Computed values

r2SCAN on r2SCAN+rVV10 geometries gives an I atom (in HHfI2O; bonded to Hf; one of 2 alike) of the adsorbed product of the step O-HfI3* + H2O → O-HfI2(OH)* + HI (earlier: HfI4 binds at O-H and loses I as HI) on low-cristobalite SiO$_{2}$ (101) facet terminated by single silanols at 4.9/nm² (adsorbed at an areal density of 0.61/nm²) (remark: the product may have lower forms) a net Bader charge of the iodine atom in the ground state of -0.56 e, a final-state partial charge on I from Bader analysis, including the charge of the core hole of 0.15 e, an adsorbate's uptake of Bader electrons in response to core ionisation (overstates the charge transfer) of 0.14 and a highest minus lowest initial-state I 3d5/2 core-level shift (CLS) among like atoms of 0.14 eV.
scalar-relativistic LDA predicts that a neutral Cd atom interacting with a neutral Cs atom in vacuum (lowest-energy state found, with respect to the isolated atoms) (remark: not checked against measurements) has an interaction energy ΔE$_{int}$ at 1.4 Å of 56.78 eV, an interaction energy ΔE$_{int}$ at 1.5 Å of 39.36 eV, an interaction energy ΔE$_{int}$ at 1.6 Å of 27.61 eV, an interaction energy ΔE$_{int}$ at 1.8 Å of 14.01 eV, an interaction energy ΔE$_{int}$ at 2 Å of 7.397 eV and an interaction energy ΔE$_{int}$ at 2.2 Å of 4.050 eV.